DFT results

Zr6AsSe2 (space group Pnnm) was studied in r2SCAN meta-GGA, where its EFG Vzz (As) equals -5.27 ×10²¹ V/m², its arsenic electric field gradient (EFG) asymmetry parameter equals 0.71, its As quadrupolar coupling constant CQ (absolute value) equals 39.7 MHz and its highest nuclear quadrupole resonance frequency of arsenic equals 21.4 MHz.

Within r2SCAN meta-GGA, Ta2WCu (space group P4/mmm) is found to have an orbital-resolved DOS at EF for Ta 5d (eV⁻¹ per Ta atom) of 1.07, an orbital-resolved DOS at EF for W 5d (eV⁻¹ per W atom) of 0.67 and an orbital-resolved DOS at EF for Cu 3d (eV⁻¹ per Cu atom) of 0.25.

Within HSE06 hybrid DFT, MnGeO2Br (space group P2_1/m) is found to have a calculated minimum direct band gap of 1.71 eV.

Na3MnNp2Se6 (space group C2/m) was studied in r²SCAN+rVV10, where its electron effective mass along the a axis equals 3.5 mₑ, its electron effective mass along the b axis equals 4.3 mₑ and its effective mass of electrons along the ab-plane normal equals 42 mₑ.

Within r2SCAN meta-GGA, ScZr2Al (space group I4/mmm) is found to have an interband ε2 at 3 eV of 14 and an interband ε2 at 5 eV of 6.4.

Y3Pd2Zn3 (space group P-62m) was studied in r2SCAN meta-GGA, where its atomic volume equals 20.9 Å3/atom.

Within r2SCAN meta-GGA, Ag2La3Ca (space group Pmc2_1) is found to have an EFG Vzz (Ca) of -0.39 ×10²¹ V/m², a calcium electric field gradient (EFG) asymmetry parameter of 0.90, a Ca quadrupolar coupling constant CQ (absolute value) of 0.387 MHz and a highest nuclear quadrupole resonance frequency of calcium of 0.076 MHz.

Within r2SCAN meta-GGA, ScRh2Sb (space group I4/mmm) is found to have a 11 component of the elastic stiffness tensor in Voigt notation of 229 GPa, a 12 component of the elastic stiffness tensor in Voigt notation of 139 GPa, a 13 component of the elastic stiffness tensor in Voigt notation of 143 GPa, a 33 component of the elastic stiffness tensor in Voigt notation of 235 GPa, a 44 component of the elastic stiffness tensor in Voigt notation of 65.3 GPa and a 66 component of the elastic stiffness tensor in Voigt notation of 127 GPa.